| crystal | space group | case | functional | remark | result |
|---|---|---|---|---|---|
| threefold-coordinated Ge atom with one dangling bond and three Ge neighbours, near the interface between SiO2 and Ge(001) | - | 1.1 Å into the Ge from interface 2, total charge 0, reaction: Ge• + HF → Ge-F + H | r2SCAN+rVV10 + transition-state theory with a kT/h prefactor | one path at one site in one model; a route with other bond changes is lower; not checked against measurements | log10 of the zero-point-energy-corrected forward reaction frequency in Hz (s⁻¹) at 125 °C -10.9; log10 of the zero-point-energy-corrected forward reaction frequency in Hz (s⁻¹) at 400 °C -1.0; log10(k_rev/s⁻¹) with zero-point energy correction at 125 °C 8.5; log10(k_rev/s⁻¹) with zero-point energy correction at 400 °C 10.6 |
| rutile SnO2 | P42/mnm | Ta on Sn's site next to a vacancy of Sn, charge -2, spin 1/2, about C1 symmetry, nucleus: Ta with 6 O at 1.82 to 2.15 Å, part of the defect, 5.03 Å from the atom with the most spin | PBEsol on HSE06 geometries | transition-metal guests' couplings missed their lab check; the PAW potential made test molecules' isotropic parts too large; the isotropic part lacks core polarization | isotropic hyperfine coupling constant of ¹⁸¹Ta -0.33 MHz |